Calculated properties

schafarzikite-type MgSb2O4 | r²SCAN | net magnetic moment 0.00 μB per atom
Y2MgTe (Cmcm, No. 63) | r²SCAN+rVV10 | bulk modulus 55 GPa
LiAg7Au8F32 (I422, No. 97) | PBE0 | net magnetic moment 0.00 μB per atom
rock-salt yttrium monotelluride (Fm-3m, No. 225) | r²SCAN+rVV10 | density 6.22 g/cm³ | cohesive energy 4.97 eV/atom | states at Fermi level 0.561 per eV per atom
ScPdAg2 (I4/mmm), (001) surface | r²SCAN | surface energy 1.44 J/m²
Li2ZnSiTe4 (I-42m), (100) surface | r²SCAN | surface energy 0.36 J/m²
aluminum monoxycarbide (Al2CO) (P63mc, No. 186) | r²SCAN+rVV10 | formation energy -1.46 eV per atom
Cu2SnSeS2 (Cc, No. 9) | r²SCAN | formation energy -0.40 eV per atom
InGa2N3 (Cmc21, No. 36) | the study of doping limits (r²SCAN+rVV10, against HSE06's band edges) | n-type doping limit below the conduction-band bottom -1.41 eV | p-type doping limit above the valence-band top 0.04 eV | lower doping limit -1.41 eV
Ba3Rh(CN)3 (P63/m), (0001) surface | r²SCAN | surface energy 0.59 J/m²
PaVB4 (Pbam, No. 55) | r²SCAN | volume 10.3 Å³ per atom
Ca2Pt7InAs3 (I-4m2), (001) surface | r²SCAN | surface energy 1.07 J/m²
CuBe2GaSe4 (I-4, No. 82) | HSE06 | calculated band gap 2.53 eV
ScHf3N4 (P63/mmc, No. 194), spin-restricted | r²SCAN | volume 11.5 Å³ per atom
AuBi2 (Pa-3, No. 205) | r²SCANh | formation energy 0.01 eV per atom
Bi2Mn13Ga4Si2O28 (C2/m, No. 12) | r²SCAN+U (remark: the magnetic order is undecided) | net magnetic moment 0.10 μB per atom
MgRh6SiAs3 (P-6m2, No. 187) | r²SCAN | bulk modulus 199 GPa
Sc5Zr3N8 (R-3m, No. 166) | r²SCAN+rVV10 | formation energy -2.21 eV per atom
V4Mo3Al (Im-3m, No. 229) | r²SCAN, from the Fermi surface | mean plasma frequency 4.51 eV
Pu2Rh2Bi (P4/mbm) | r²SCAN+rVV10 | volume 21.4 Å³ per atom
Zn2GeTe4 (I-42m, No. 121), neutral tellurium-site vacancy | r²SCAN+rVV10 | change of the net moment by a vacancy 0.00 μB
cubic perovskite BaNbO3 | PBEsol | bulk modulus 187 GPa
HfTaN (P4/nmm, No. 129) | r²SCAN | elongation of the equilibrium shape 1 | flatness of the equilibrium shape 1.06 | share of the equilibrium shape on its main form of face 43.3 % | mean surface energy of the equilibrium shape 2.12 J/m² | formation energy of a 5 nm particle -0.978 eV per atom | sphericity of the equilibrium shape 0.87
ThSc2Co (Cmcm, No. 63) | r²SCAN+rVV10 | volume 22.2 Å³ per atom